Simulation summary

With PET-OMAD-S (machine-learned potential), we obtain for rhombohedral Sr2CuO2I in R-3m, #166 a bulk modulus of 46 GPa. Calculations on Pb2Hg2ZnS5 in I-4m2 (on the lattice of Cd2Hg2ZnS5) with PBEsol yield a lowest optical phonon frequency at Γ (imaginary shown as negative) of -71.64 cm-1.